Calculated properties

antiperovskite Ni3CdC by MACE-MPA-0 (machine-learned potential) -> atomic volume 11.5 Å^3/atom
CaScSiH (P-6m2) by DFT (r2SCAN) -> atomic volume 19.3 Å^3/atom
ZnO (F-43m, No. 216), (111) biaxial strain, ε∥ = +4.5%, ε⊥ = 0 by HSE06@PBE -> computed direct gap Eg,dir 2.149 eV; vs measured: unstrained ZnO (zinc blende, F-43m): band gap 3.27 eV
NaNGeO (R3m, No. 160) by DFT (PBE) -> electron effective mass m* 0.30 mₑ